rev-vdW-DF2 gives CH3O* on PhEt-covered Ru(10-15) (1.8 PhEt nm⁻²) (1.69 nm² cell, PhEt: ethylbenzene) (remark: this method missed its lab check on clean surfaces; the clean surface's cell may differ in width) a weakening of adsorption relative to the clean surface (positive if weaker) of 0.12 eV.
rev-vdW-DF2 gives Mo(C6H6)(CO)3 adsorbed on the Mo(110) surface precovered with 11.4 × 10^14 H atoms/cm² (1.75 nm² cell) (remark: this method missed its lab check on clean surfaces; it may split as it lands) a weakening of adsorption relative to the clean surface (positive if weaker) of 0.79 eV.